orthorhombic Mn5Fe2S8 (Aea2, no. 41)
functional: r2SCAN
bulk modulus: 43 GPa

monoclinic NbSn (C2/m, no. 12), no spin
functional: r2SCAN
density: 8.12 g/cm³
cohesive energy: 4.94 eV/atom
states at Fermi level: 0.745 per eV per atom

CuHfSnO5 (P3m1)
functional: r2SCAN+rVV10
energy of formation: -2.09 eV/atom

rhombohedral Fe3Co3Pt2 (R-3m, no. 166)
functional: r2SCAN
bulk modulus: 200 GPa

monoclinic Al2Ge2O7 (C2/c, no. 15), (11-1) facet
functional: r2SCAN
ionization energy: 8.10 eV

Co3ZrO5 (Cm)
functional: r2SCAN+U
energy of formation: -1.99 eV/atom

orthorhombic VNiGe (Pnma, no. 62), double counting: fixed, bands: r2scan, kelvin: 600
functional: r2SCAN+DMFT at 600 K with a fixed double counting
magnetic ions' share of the states at the poorer edge of the gap by DMFT, taken as 0 if there is no gap or a wide band sets it: 0.00 %

RbVF3 (P63/mmc)
functional: HSE06
calculated least direct gap: 3.88 eV

orthorhombic YCrS3 (Pnma, no. 62)
functional: r2SCAN+rVV10
largest atomic moment: 2.68 μB
magnetisation: 0.00 T
lead of parallel spins over the best other order: -1 meV per magnetic atom

NiIrCl5 (Fddd)
functional: r2SCAN+U+rVV10
remark: the magnetic order is undecided
largest atomic moment: 1.65 μB
magnetisation: 0.16 T
lead of parallel spins over the best other order: 0.0 meV per magnetic atom

orthorhombic LiLa7Fe6C14 (Amm2, no. 38)
functional: r2SCAN
net moment: 0.00 μB/atom

monoclinic Tl2ScTiTe4 (P2/m, no. 10)
functional: r2SCAN
density: 6.74 g/cm³
energy above competing phases: 26 meV/atom
cohesive energy: 3.60 eV/atom
states at Fermi level: 0.15 per eV per atom

monoclinic Ca2CuIn (C2/m, no. 12)
functional: r2SCAN
energy of formation: -0.32 eV/atom

trigonal BiRuTcO6 (P-31c, no. 163)
functional: r2SCAN
energy of formation: -1.36 eV/atom

triclinic Hg3Bi2P4 (P1, no. 1)
functional: r2SCAN+rVV10
energy of formation: 0.02 eV/atom

monoclinic Cu2Mg2O3 (P2, no. 3)
functional: r2SCAN
volume: 10.6 Å³/atom